Ge-Si bond oxidation of the SiGe model cluster Ge(OH)₃-SiH₃ by aqueous peroxyacetic acid/HF, 3 further explicit waters, etchant at 1 mol/L, its parts already together, multistep oxidation by ωB97M-V/SMD//B3LYP-D4 (remark: this method missed its lab check; the vibrations don't confirm a saddle) -> electronic energy of the eighth transition state relative to the separated reactants (H transfer) -53.5 kJ/mol